Calculations on the metal with the most spin at an O vacancy holding one H (charge 0; with one electron trapped on metals) in amorphous oxide with a metal composition of In:Ga:Zn = 4:2:3 with LAK on r2SCAN geometries (remark: not checked against measurements; a learned potential made the glass; the isotropic part lacks core polarization; such forms are almost never the stable ones; most sites may ionize in a larger cell; some sites have a separate and much higher structure than the next lower charge's) yield a mean ¹¹⁵In Fermi-contact coupling over 8 sites that are In of 4058 MHz, a minimum ¹¹⁵In a_iso across the 8 sites where that metal is indium of 2249 MHz, an isotropic hyperfine coupling constant (hfcc) of indium-115, maximum for the 8 sites in which that atom is indium of 7033 MHz, a 1σ scatter of the indium-115 isotropic hyperfine interaction over 8 sites where that metal is In of 1752 MHz, a ¹¹⁵In isotropic hfc, mean over 3 sites where it bonds to 3 O of 5181 MHz and a ¹¹⁵In isotropic hfc, mean over 3 sites where it bonds to 4 O of 3851 MHz.